RPBE on rescaled r²SCAN geometries run on Rh (space group Fm-3m), interstitial N paired with Cu substituting for Rh, 108-site supercell, pair separation 3.32 Å, 3 common host neighbors, N coordinated by 6 Rh (remark: not checked against measurements) finished: pair binding energy (positive when binding is favorable) = 0.167 eV
PBEsol on rescaled r²SCAN geometries run on Ru (space group P63/mmc), W-H pair (W on Ru's site and interstitial H), 96-site supercell, 4.51 Å apart, sharing 1 host neighbour, H beside 6 Ru (remark: not checked against measurements) finished: pair binding energy (positive when binding is favorable) = 0.009 eV
rev-vdW-DF2 on r²SCAN+rVV10 geometries run on one Si atom on free-standing monolayer h-BN with a four-atom hole (one N and its three neighbours) whose 6 rim atoms each carry one H (remark: barely checked against measurements) finished: energy released on binding the free atom at its most stable site = 0.92 eV, ΔE_trap at the deepest site (relative to a pristine-sheet adatom, negative if trapped) = -0.15 eV
rev-vdW-DF2 on r²SCAN+rVV10 geometries run on Mg single atom + V_S(top) in free-standing 1T-SnS2 monolayer (remark: the same calculation in r2SCAN+rVV10 missed its lab check; a lower state that displaces an atom of the sheet isn't counted) finished: depth of the deepest binding site below the free-atom energy (positive if bound) = 2.71 eV, ΔE_min (ref. adatom on pristine sheet) = -0.56 eV
r²SCAN run on Cu (space group Fm-3m), Mg-Mg pair (Mg on Cu's site), 108-site supercell, 4.39 Å apart, on lattice sites 4.37 Å apart, sharing 2 host neighbours (remark: this method missed its lab check on indium's pairs in Cu and Ag) finished: pair binding energy (positive when binding is favorable) = 0.004 eV
r²SCAN+rVV10 run on one Ti atom on free-standing pristine monolayer 1H-WSe2, at 4% biaxial tension (remark: this method missed its lab check; at its deepest site the atom has taken the place of one W, which it pushed off) finished: depth of the deepest binding site below the free-atom energy (positive if bound) = 3.89 eV, most favourable site energy per Ti atom relative to bulk Ti = 0.99 eV
r²SCAN+rVV10 run on one C atom on free-standing monolayer h-BN with a four-atom hole (one N and its three neighbours) whose 6 rim atoms are replaced by O (remark: barely checked against measurements; the atom pulls one of the sheet's from its place) finished: energy released on binding the free atom at its most stable site = 3.58 eV, ΔE_trap at the deepest site (relative to a pristine-sheet adatom, negative if trapped) = -2.51 eV
RPBE on r²SCAN+rVV10 geometries run on isolated Ca atom on a suspended pristine 1H-MoSe2 monolayer (remark: the same calculation in r2SCAN+rVV10 missed its lab check) finished: depth of the deepest binding site below the free-atom energy (positive if bound) = 0.44 eV, energy at the top of the pass-through barrier, relative to the atom far from the sheet = 3.59 eV